Calculated properties

| Formula | Symmetry | System | Method | Remark | ΔE_sub [eV] |
|---|---|---|---|---|---|
| Si2GeN4 | P21/m | Se substituting for N (site 3 of 4), 1 in 16 | PBE | - | 4.74 |
| monoclinic SnSi3O8 | C2/m, No. 12 | substitutional antimony impurity at the silicon site (SbSi) (site 1 of 2), on 1 of 9 sublattice sites | PBE | doubtful | 6.18 |
| TaNbO5 | Pmc21 | Ru substituting for Ta, 1 in 4 | BLYP | doubtful: it includes the strain energy of another functional's geometry | 8.59 |
| tetragonal Co6NbTa | P4/mmm, No. 123 | substitutional zirconium impurity at the tantalum site (ZrTa), on 1 of 4 sublattice sites | PBE | - | 0.30 |